According to PBE+D3(BJ), AlBNP (space group R3m) has a volume per atom of 11.4 Å^3/atom. Measurements on SnS2 (P-3m1) find a band gap of 2.1 eV (berndtite). According to PBE+D3(BJ), berndtite (SnS2) (space group P-3m1) (remark: doubtful: the k-points may have missed a band edge, or a crossing of bands) has a calculated energy gap of 1.22 eV. At the PET-OMat-S (machine-learned potential) level, AlBNSb (space group R3m) shows an elastic tensor component C44 of 37.41 GPa. At the SevenNet-0+D3(BJ) (machine-learned potential) level, SnSiO4 (space group Cmmm) (+1.5% equibiaxial strain in (001)) shows a volume per atom of 10.3 Å^3/atom.